Simulation summary

AgCu3O4 (Fmmm) by r²SCAN => mean bond length at the Cu site for 4-fold coordination 1.911 Å
AgCu3S4Se2Sn2 (P1) by r²SCAN => mean bond length at the Cu site for 4-fold coordination 2.339 Å
Mg2CoCu3O6 (Pm) by r²SCAN => mean bond length at the Cu site for 4-fold coordination 1.995 Å, mean bond length at the Co site for 4-fold coordination 2.006 Å
AgCu3Si2Te8Zn2 (C2) by PBEsol => mean bond length at the Cu site for 4-fold coordination 2.536 Å, mean bond length at the Ag site for 4-fold coordination 2.686 Å